BEEF-vdW on rescaled rev-vdW-DF2 geometries predicts that outward diffusion of O at the Si-terminated IrSi(011) surface (axes b < a < c, the most weakly bound atom of an adsorbed layer of 5.1 O atoms/nm² (4 per cell), with the others left on the surface, from its most stable site up to 2.15 Å deep to that on the surface) (remark: not checked against measurements; the layer reconstructs the surface, and other reconstructions may be lower; a whole plane shifted sideways, so it may depend on the slab's size; metastable, as a structure with another adatom moved lies lower; the saddle leads to a state with another adatom moved; not the effective barrier, as the route passes a lower minimum that would trap the atom) has an energy of the saddle point relative to the starting site, without zero-point energy of 0.16 eV. RPBE on rescaled rev-vdW-DF2 geometries gives migration of the Cl atom deeper into Ti at its (0001) surface (1.9 Cl atoms/nm², from its most stable site up to 2.15 Å deep to that 2.15 to 4.3 Å deep) (remark: not checked against measurements; magnetic, but relaxed without spin; a whole plane shifted sideways, so it may depend on the slab's size; not the effective barrier, as the route passes a lower minimum that would trap the atom) an energy of the saddle point relative to the starting site, without zero-point energy of 1.25 eV. r2SCAN+rVV10 on rescaled rev-vdW-DF2 geometries predicts that O out-diffusion at Al-terminated Al<sub>3</sub>Ti(110) (the most weakly bound atom of an adsorbed layer of 10.0 O atoms/nm² (7 per cell), with the others left on the surface, from its most stable site 2.15 to 5 Å deep to that up to 2.15 Å deep) (remark: not checked against measurements; the layer reconstructs the surface, and other reconstructions may be lower; not the effective barrier, as the route passes a lower minimum that would trap the atom) has an energy of the saddle point relative to the starting site, without zero-point energy of 0.09 eV. BEEF-vdW on rescaled rev-vdW-DF2 geometries predicts that S migration toward the Al/Ru-terminated (110) face of RuAl from just beneath it (1.3 S atoms/nm², from its most stable site 2.15 to 4.3 Å deep to that up to 2.15 Å deep) (remark: not checked against measurements; metastable, as a structure with a displaced host atom lies lower; the saddle leads to a state with a displaced host atom; not the effective barrier, as the route passes a lower minimum that would trap the atom) has an energy of the saddle point relative to the starting site, without zero-point energy of 0.72 eV.